First-principles data

formula & symmetry & case & theory & remark & result \\
\hline
β-Ga2O3 & C2/m & Fe on Ga's site next to In on Ga's site, charge 0, spin 5/2, on the Ga site with 6 O at a mean 2.00 Å and the Ga site with 6 O at a mean 2.00 Å, about C1 symmetry, nucleus: Ga with 4 O at 1.82 to 1.85 Å, 3.35 Å from the atom with the most spin & PBEsol on HSE06 geometries & the isotropic part lacks core polarization & A_iso(⁶⁹Ga) 12.1 MHz; ⁶⁹Ga anisotropic hyperfine parameter b (A∥ = a + 2b) 1.09 MHz \\
orthorhombic dinickel silicide (Ni₂Si) & Pnma & P on Si's site near Si on Ni's site, replacing one 4c Ni atom whose nearest neighbor is Si at 2.32 Å & r²SCAN & not checked against measurements & formation energy relative to the P_Ni substitution, at the 4c Ni site with nearest neighbour Si at 2.32 Å -0.49 eV \\